r2SCAN+rVV10 run on Ba2CeThAs4 in Imma finished: density = 6.30 g/cm³, energy above competing phases = 22 meV/atom, cohesive energy = 4.95 eV/atom
r2SCAN+U run on NdLuTi2O7 in Ima2 finished: density = 6.59 g/cm³
r2SCAN+U run on YNi2InO7 in P4122 finished: density = 6.29 g/cm³, energy above competing phases = 62 meV/atom
DFT-r2SCAN run on AlSnNbO6 in P42nm finished: density = 5.68 g/cm³, energy above competing phases = 51 meV/atom, cohesive energy = 5.98 eV/atom
r2SCAN+rVV10 run on Ag7TlSe in P4/nmm finished: density = 9.83 g/cm³, energy above competing phases = 11 meV/atom, cohesive energy = 3.12 eV/atom, states at Fermi level = 0.22 per eV per atom
r2SCAN+rVV10 run on Na2AgSb in Cmcm finished: density = 4.46 g/cm³, energy above competing phases = -30 meV/atom, cohesive energy = 2.48 eV/atom
r2SCAN+rVV10 run on BaCaIn4As2P2 in P-3m1 finished: density = 5.20 g/cm³, energy above competing phases = 20 meV/atom, cohesive energy = 3.59 eV/atom
r2SCAN+rVV10 run on Rb5ErBr8 in C2/m finished: density = 3.61 g/cm³, energy above competing phases = 62 meV/atom
rev-vdW-DF2 run on Cl2O in Imm2 finished: density = 2.02 g/cm³, energy above competing phases = 297 meV/atom
r2SCAN+U run on K5Ni2O4F in I4/mmm finished: density = 2.80 g/cm³, energy above competing phases = 4 meV/atom
DFT-r2SCAN run on Si2B2O7 in Pmn21 finished: density = 2.55 g/cm³, energy above competing phases = 89 meV/atom, cohesive energy = 6.50 eV/atom
DFT-r2SCAN run on Ag6NiGe2O6 in P-31m finished: density = 8.08 g/cm³, energy above competing phases = -17 meV/atom, cohesive energy = 4.07 eV/atom, states at Fermi level = 0.06 per eV per atom